Simulation summary

Formula & Symmetry & Method & Formation energy [eV per atom] \\
\hline
Cu5Sn & C2/m & PET-OMat-S (machine-learned potential) & 0.03 \\